First-principles data

Q: What does PET-MAD-S 1.6 (machine-learned potential) give for BaSrZn2N2F2 [P4mm] (1 + 1 superlattice)?
A: The bulk modulus is 81 GPa.

Q: What does PET-OMat-S (machine-learned potential) give for Fe2NiPtB4 [Pm, No. 6] ((1+1) SL)?
A: The bulk modulus is 247 GPa.

Q: What does optB88-vdW give for Ba3SrSb2 [Immm]?
A: The bulk modulus is 27 GPa.